First-principles data

Task: estimate the r2SCAN result for MgZr6Zn5 intermetallic in Immm.
Answer: average volume of magnesium atoms by Bader partitioning 6.5 Å³, average volume of zirconium atoms by Bader partitioning 18.5 Å³ and average volume of zinc atoms by Bader partitioning 21.8 Å³